Simulation summary

Formula & Case & Method & Remark & C 1s BE shift from C with 2 H, N and C as bonded neighbors in TEMAH vapor [eV] \\
\hline
α-cristobalite SiO$_{2}$(101) with 4.9 Q³ silanols/nm² & C atom (in C9H24HfN3O3; bonded to 2 H, N and C; one of 2 alike) of the adsorbed product of the step O-Hf(NEtMe)3* + O3 → O-Hf(NEtMe)2(NMeCHMe-OOOH)* (earlier: Hf(NEtMe)4 binds at O-H and loses NEtMe as HNEtMe), coverage 0.61 per nm² & PBEsol ΔSCF on r2SCAN+rVV10 geometries & not checked against measurements; the product may have lower forms & -0.09 \\